Computed values

A Zn atom (bonded to 3 O; 3.33 Å from the defect) at an O vacancy (charge 0; the missing O was bonded to 3 In; nearest metals In at 1.9 Å, In at 2.0 Å, In at 3.0 Å, Zn at 3.3 Å and In at 3.6 Å) in low-density a-InGaZnO₄ (ρ = 4.75 g/cm³) was studied in DFT (r2SCAN) (remark: not checked against measurements; a learned potential made the glass; with the core hole its sign may differ), where its Zn 1s binding energy shift in the initial-state approximation, relative to the Zn mean in the pristine film equals 0.66 eV and its ΔE_B(Zn 1s, initial state) with respect to the same site in the defect-free cell equals 0.10 eV.